Calculated properties

- C [Fd-3m], In on C's site, net spin 2 μB at charge +1 and 1 μB at charge 0: HISS (remark: the carrier changes its orbital on the way; from an extrapolated curve; such barriers missed their lab check, and real ones can be far lower) classical capture barrier from the configuration-coordinate curves (hole capture at charge 0) 0.71 eV
- hexagonal GeO2, Br atom occupying an O lattice site (BrO): DFT (r2SCAN) (remark: this charge state isn't settled) distance from the Br atom to its nearest neighbour, Ge (charge -1) 2.22 Å, displacement of the Br atom from the lattice site (charge -1) 0.41 Å
- [Zr(C4H4O5)(OH)2(H2O)2] in water, distorted pentagonal bipyramidal, singlet, ligand bound by 1 alcohol OH and 2 carboxyl O, protonated at coordinated alcohol O; ligand, in any protonation state: L-malate: ωB97M-V/SMD//B3LYP-D4 with no outer waters intrinsic atomic orbital charge on Zr 1.73 e, intrinsic atomic orbital charge on the L-malate ligand -1.19 e, mean intrinsic atomic orbital charge per hydroxide ligand -0.45 e, mean intrinsic atomic orbital charge per water ligand 0.19 e, intrinsic atomic orbital charge on the most positive H 0.440 e
- reaction of H3O⁺(aq) with the TiO2 model cluster Ti(OH)3-OTi(OH)3 that hydrolyzes the Ti–O bond, with 2 extra water molecules treated explicitly, 1 mol L⁻¹ etchant, via hydrolysis: LC-ωPBE-D3(BJ)/SMD//B3LYP-D4 (remark: this method missed its lab check; includes the metal's uptake of water; the metal may hold too few waters; forms with a further bridge, which can be much lower, were left out) Gibbs energy of the reactant complex relative to the separated reactants (25 °C) -21.3 kJ/mol, Gibbs energy of the transition state relative to the separated reactants (Ti-O breaks, 25 °C) 12.9 kJ/mol, Gibbs energy of the product complex relative to the separated reactants (25 °C) 8.5 kJ/mol
- rock-salt BaO with 2 Ca for Ba in 16 formula units, one quasi-random cell, stress-free, space group Fmmm: r²SCAN+rVV10 (remark: not checked against measurements; its symmetry isn't settled) share of O in the valence band edge 0.86, share of Ba in the valence band edge 0.14, share of Ba in the conduction band edge 0.89, share of Ca in the conduction band edge 0.08
- layered Ruddlesden-Popper perovskite Sr4Zr3O10, (001) layer biaxially strained by 0%, P21/c space group: r²SCAN+rVV10 (remark: not checked against measurements; the Ruddlesden-Popper cell can't hold tilts that may lower it) strain energy relative to the stress-free cell 0.0 meV per formula unit, mean in-plane stress (positive if tensile) 0.0 GPa
- non-crystalline In–Ga–Zn oxide with [In]:[Ga]:[Zn] = 1:3:2, Ga atom (with a share of the trapped electrons; neighbours O at 1.85, 2.01 and 2.08 Å; nearest metal Zn at 2.57 Å; 1.59 Å from the defect) at an O vacancy with one H 2.1 Å away (charge -1; as H on metal; the missing O was bonded to 1 In, 1 Ga and 1 Zn; the metals nearest to the vacant site are Zn at 1.5 Å, Ga at 1.6 Å, In at 2.4 Å, Ga at 3.1 Å and Zn at 3.3 Å): HSE06 ΔSCF on r²SCAN geometries (remark: not checked against measurements; a learned potential made the glass; the structure isn't a minimum in HSE06; metals trap two of the electrons, and in HSE06 such forms are almost never as stable as charge +1; without the cell's charged background, about 0.2 eV higher per unit of positive charge) core-level Ga 2p binding-energy shift (relative to its element's mean in the defect-free film) -0.52 eV
- the gas-phase oxidative addition Pt(CH3)2 + SiHCl3 → PtH(SiCl3)(CH3)2: ωB97M-V//ωB97X-D3(BJ) Eckart tunneling factor at the highest transition state (100 °C) 1, Eckart tunneling factor at the highest transition state (200 °C) 1, Eckart tunneling factor at the highest transition state (300 °C) 1, Eckart tunneling factor at the highest transition state (400 °C) 1
- conversion of aqueous [Ce(C2H6O7P2)(H2O)7]²⁺ to [Ce(C2H6O7P2)(OH)(H2O)5]⁺ and H⁺ accompanied by loss of one H2O, ligand, in any protonation state: 1-hydroxyethane-1,1-diphosphonate: PBE0-D3(BJ)/SMD//B3LYP-D4 with no outer waters and a literature proton hydration energy (remark: the same calculation in ωB97M-V/SMD missed its lab check; the method's mean absolute error on like measurements is 4.1 log units) pKa at 25 °C -3.1
- non-crystalline In–Ga–Zn oxide with [In]:[Ga]:[Zn] = 3:2:1, In atom (bonded to 5 O at 2.00 to 2.32 Å), non-defective cell, melt-quench realization 5: DFT (r2SCAN) (remark: such values missed their lab check, which had only other elements; a learned potential made the glass) quadrupole coupling C_Q of ¹¹⁵In -293 MHz, field-gradient asymmetry η 0.86
- α-Al2O3, defect pair of a Ca atom occupying an Al lattice site and a Cu interstitial (Ca_{Al}–Cu_{i}), charge +1, spin 1/2, about C1 symmetry, nucleus: O with 4 Al at 1.89 to 2.09 Å and 1 Cu at 2.03 Å, 2.03 Å from the atom with the most spin: hybrid DFT (HSE06) principal ¹⁷O hyperfine value (smallest in size) -4.63 MHz, principal ¹⁷O hyperfine value (middle in size) -4.75 MHz, principal ¹⁷O hyperfine value (largest in size) -23.2 MHz, core-polarization part of the isotropic ¹⁷O hyperfine coupling 4.23 MHz
- (001) TiO2/SiO2 SL (anatase), cation planes alternating 5 then 1, zero-stress cell, C2, axes taken from the ideal anatase cell, a ≤ b: DFT-LDA (remark: not checked against measurements; functionals give different space groups) lattice constant a 3.671 Å, lattice constant b 3.671 Å, lattice constant c 9.518 Å, volume per formula unit 32.07 Å³, largest deviation of a cell angle from 90° 0.6 degrees